Simulation summary

We ran r2SCAN+SOC on Zr substituting for Nb in β-W-type InNb3 (substituted fraction x = 1/24) (remark: doubtful: it includes the strain energy of another functional's geometry) and found that its energy of substitution is -0.23 eV. When PbZnCu2S4 in Pmn21, No. 31 is calculated with r2SCAN meta-GGA, the DOS near EF (about ±0.4 eV) is 0.380 states/eV per atom. When Si substituting for Ge in Sc4Ge3 in I-43d, No. 220 (substituted fraction x = 1/12) is calculated with r2SCAN meta-GGA, the energy of substitution is 0.37 eV. We ran PBEsol+D3(BJ) on CuGe2P3 in Cc, No. 9 (remark: doubtful: it includes the strain energy of another functional's geometry) and found that its formation energy from the elements is -0.07 eV per atom. We ran SevenNet-l3i5 (machine-learned potential) on LaSiO3F in P-62m and found that its formation energy from the elements is -3.07 eV per atom. When O substituting for Si in β-MoSi2 (substituted fraction x = 1/18) is calculated with r2SCAN+D3(BJ), the energy of substitution is 1.47 eV. We ran r2SCAN meta-GGA on a (110) slab of ordered Ba0.5Ca1.5Ge in Pmc21, No. 26 (8.6 Å thick film) and found that its ionization potential (IP) is 2.41 eV. When a (101) slab of MoV8 in I4/mmm, No. 139 (5.6 Å thick film) is calculated with HSE06 hybrid DFT, the calculated band gap Eg is 0.00 eV. We ran HISS+SOC on a (100) slab of AlSb in P42/mnm, No. 136 (18.7 Å thick film) and found that its ionization potential (IP) is 5.56 eV. Measurements on AlSb (phase not stated) find an ionisation energy of 5.22 eV (photothreshold). When a neutral Mg-on-P antisite in a sheet of CaMgP2Se6 (30-atom cell) is calculated with AM05 (remark: doubtful: the moment doesn't fit the electron count, so bands are partly filled on this k-mesh), the net spin magnetisation per cell is 1.524 μB and the largest local magnetic moment (spin contribution) is 0.217 μB. When the (101) surface of VSn2 in I4/mcm (10.3 Å film) is calculated with GGA-PBEsol, the surface energy σ is 1.11 J/m². When the (100) surface of Sc2Mn2CSi2 in I4/mmm (3.8 Å film) is calculated with r2SCAN+rVV10 (remark: doubtful: it includes the strain energy of another functional's geometry), the surface energy σ is 1.72 J/m². When Cd substituting for Al in Al2PtHf6 in P-62m, No. 189 (substituted fraction x = 1/6) is calculated with WC (remark: doubtful: it includes the strain energy of another functional's geometry), the energy of substitution is 1.19 eV. When the neutral O vacancy (site 5 of 9) in LuY3La2O9 in P3m1, No. 156 (45 atoms/cell) is calculated with r2SCAN meta-GGA, the average outward relaxation of the first-neighbor shell around the defect is -0.003 angstrom and the max. displacement of host atoms is 0.060 angstrom. We ran PET-OMat-S (machine-learned potential) on Cu4AlTa in F-43m, No. 216 and found that its bulk modulus B0 is 158 GPa. We ran GGA-PBEsol on a (110) surface slab of GaNbHf2 (t ≈ 7 Å, outermost Ga atoms replaced with In) and found that its calculated band gap Eg is 0.00 eV. We ran r2SCAN meta-GGA on Pb substituting for Sn in SnAg6Sb in P4/mmm, No. 123 (substituted fraction x = 1/4) and found that its energy of substitution is 0.19 eV. When Sc2O3 in R-3c is calculated with HSE06 hybrid DFT, the calculated band gap Eg is 6.01 eV. Measurements on Sc2O3 (cubic, Ia-3) find a band gap of 6.0 eV. When ZrI4 in C2/c, No. 15 is calculated with r2SCAN+rVV10, the calculated largest spacing between adjacent energy levels near the Fermi level is 2.071 eV and the calculated energy gap between occupied and unoccupied states is 2.071 eV. We ran PBEsol+D3(BJ) on a (010) slab of NaHClBr in Cm, No. 8 (8.8 Å thick film) and found that its electron affinity (EA) is 2.13 eV. When a (100) slab of Pt2Co5 in C2/m, No. 12 (8.0 Å thick film) is calculated with EAM (force field), the surface energy σ is 2.59 J/m². When a (110) slab of MoVNb2 in F-43m, No. 216 (4.5 Å thick film) is calculated with GGA-PBEsol, the DOS near EF (about ±0.2 eV) is 1.419 states/eV per atom. We ran M06-HF on Li2NaTeF in P4/mmm, No. 123 and found that its calculated band gap Eg is 8.65 eV. We ran HSE06 hybrid DFT on a (311) slab of L12 AgPt3 in Pm-3m, No. 221 (3.6 Å thick film) and found that its calculated band gap Eg is 0.00 eV. We ran GGA-PBEsol on a (11-20) slab of AlFe4VSi2 in R-3m, No. 166 (3.9 Å thick film) (remark: doubtful) and found that its work function is 4.76 eV. When In2AlCo3Ir3Hf3 in Imm2, No. 44 is calculated with HISS, the DOS near EF (about ±0.4 eV) is 0.234 states/eV per atom, the spin polarisation near the Fermi level is 77.71 %, the largest local magnetic moment (spin contribution) is 1.692 μB and the energy of mixing ΔE_mix (reference states: HfIrCoAl and HfIrCoIn, both in space group F-43m) is 1.551 meV/atom. When a (11-20) slab of ordered Mg0.4Cd0.2Zn0.4Se in R3m, No. 160 (6.2 Å thick film) is calculated with GGA-PBEsol, the ionization potential (IP) is 5.73 eV. We ran GGA-PBEsol on a (100) surface slab of ScSrP (thickness: approx. 10 Å, indexing: ordered cell, substitution: Zr for outermost Sc) and found that its work function is 3.31 eV. We ran HSE06+D3(BJ) on neutral Bi on the Sb site (site 2 of 2) in Bi4Sb2SeTe8 in P3m1, No. 156 (45-atom cell, chemical potentials of the pure elements) (remark: doubtful: it includes the strain energy of another functional's geometry) and found that its defect formation enthalpy ΔHf is -0.44 eV. When La2S2Po in P-3m1, No. 164 is calculated with SOGGA, the average electronic part of the relative permittivity is 8.430 and the long-wavelength refractive index n∞ averaged over polarisation directions is 2.903. When a (010) slab of BeGeN2 in Pna21, No. 33 (5.9 Å thick film) is calculated with HISS+SOC, the electron affinity (EA) is 2.77 eV. When the (001) surface of Ag2SeO4 in Fddd (15.7 Å film) is calculated with HISS, the calculated minimum direct energy gap is 3.434 eV.